Simulation summary

At the rev-vdW-DF2 level, a neutral tellurium vacancy (V_Te) (next to 3 Mo) in PtMoTe₄ (space group P6̄m2) (24-atom cell) shows an average outward relaxation of the first-neighbor shell around the defect of -0.003 angstrom and a max. displacement of host atoms of 0.053 angstrom.

According to DFT-PBE, a neutral oxygen vacancy (V_O) (site 3 of 5) in ordered Cd₀.₂Zn₀.₈O (space group Cm) (30-atom cell) has an average outward relaxation of the first-neighbor shell around the defect of -0.174 angstrom and a max. displacement of host atoms of 0.359 angstrom.

According to DFT-PBE, a neutral W vacancy in WO3 (space group P4/nmm) (32-atom cell) has an average outward relaxation of the first-neighbor shell around the defect of 0.051 angstrom and a max. displacement of host atoms of 0.279 angstrom.

At the DFT-PBEsol level, a neutral aluminum vacancy (V_Al) in cubic Laves phase cerium dialuminide (24-atom cell) shows an average outward relaxation of the first-neighbor shell around the defect of -0.036 angstrom and a max. displacement of host atoms of 0.091 angstrom.

At the DFT-PBEsol level, a neutral cesium vacancy (V_Cs) in cesium tetrachloropalladate(II) (space group P4/mmm) (28-atom cell) shows an average outward relaxation of the first-neighbor shell around the defect of 0.077 angstrom and a max. displacement of host atoms of 0.157 angstrom.

According to DFT-PBE, a neutral silicon vacancy (V_Si) in RuPtGeSi (space group P2₁) (32-atom cell) has an average outward relaxation of the first-neighbor shell around the defect of -0.055 angstrom and a max. displacement of host atoms of 0.464 angstrom.

According to DFT-r2SCAN, a neutral barium vacancy (V_Ba) in lithium barium fluoride (space group Pm3̄m) (40-atom cell) has an average outward relaxation of the first-neighbor shell around the defect of 0.122 angstrom and a max. displacement of host atoms of 0.122 angstrom.

According to DFT-PBEsol, a neutral nitrogen vacancy (V_N) in ordered Hf₀.₅Zr₀.₅N (space group P6̄m2) (36-atom cell) has an average outward relaxation of the first-neighbor shell around the defect of 0.037 angstrom and a max. displacement of host atoms of 0.080 angstrom.